formula & symmetry & system & theory & result \\
\hline
Fe3 La1 Ta2 & P4/mmm & (110) slab, film thickness 4.3 Å & DFT (r2SCAN) & film thickness (nucleus to nucleus) 3.178 Å \\
NpOs2Si2 & I4/mmm & (100) surface, 4.1 Å film & DFT-PBEsol & film thickness (nucleus to nucleus) 3.235 Å \\
Cs1 H1 Se1 & P21/m & (110) slab, film thickness 10.8 Å & hybrid DFT (HSE06) & film thickness (nucleus to nucleus) 9.996 Å; shortest interatomic contact 1.468 Å \\
defect wurtzite HC2N3 & - & (110) slab, film thickness 11.6 Å & hybrid DFT (HSE06) & film thickness (nucleus to nucleus) 10.25 Å; shortest interatomic contact 1.021 Å \\